When a single Cu adatom at an A step (with a square microfacet), with Co in every second site of its edge, of Cu(111) is calculated with transition-state theory on r2SCAN+rVV10 with PBEsol's prefactor (remark: this method missed its lab check on barriers; the added element's arrangement is assumed; only a scale, as the barrier is under 3 kT), the adatom jump rate per path on the terrace at 25 °C is 1.3e+11 s⁻¹, the adatom jump rate per path on the terrace at 100 °C is 2.2e+11 s⁻¹, the adatom jump rate per path on the terrace at 250 °C is 4.1e+11 s⁻¹ and the adatom jump rate per path on the terrace at 400 °C is 5.9e+11 s⁻¹.